First-principles data

bilayer-stepped 4H-SiC(0001), otherwise H-saturated, reaction GeH4(g) → GeH3* + H* (dissociative adsorption; GeH3 goes to the C atom and H to the Si atom) at an atom of a step's edge and a top atom bonded to it (bare C and bare Si), 2.62 nm² cell; rev-vdW-DF2//r2SCAN+rVV10 (remark: r2SCAN+rVV10 missed its lab check on barriers); activation energy from the adsorbed state 0.30 eV; apparent activation energy (TS relative to the separated reactants) -0.15 eV; activation energy for the back reaction 2.16 eV
amorphous Ta₂O₅ surface bearing 4.7 OH groups per nm², reaction Hacac → acac* + H* (by O-H scission; Hacac = acetylacetone (enol)), 1.27 nm² cell; rev-vdW-DF2//r2SCAN+rVV10 (remark: r2SCAN+rVV10 missed its lab check on barriers; one patch of a glass that a learned potential made; the slab has a lower form); activation barrier from the adsorbed state 0.19 eV; apparent barrier (transition state vs. separated reactants) -0.98 eV
organosilica glass (SiCOH) with Si:CH3 = 3:2 (model composition Si₂₇C₁₈O₄₅H₅₄), reaction Si-O + NH3 → Si-NH2 + H-O of one molecule with one Si-O bond, at the bond with the lowest transition state found; PBE0-D3(BJ) on r2SCAN+rVV10 geometries (remark: barely checked against measurements; the glass is a bond-switching model; probably about 0.2 eV too low, to judge by coupled cluster on molecules); reaction barrier measured from the molecule's most stable state beside the bond 1.36 eV
InP(100)-(2×2), ending in P dimers with one H each, etch step *PH + HBr(g) → Br (on 2 In) + *PH-H (HBr splitting its H-Br bond), 1.39 nm² cell; ωB97M-V//r2SCAN+rVV10 (remark: not checked against measurements); activation energy from the adsorbed state 0.68 eV; energy of the transition state relative to the isolated reactants 0.35 eV; energy barrier for the back reaction 1.63 eV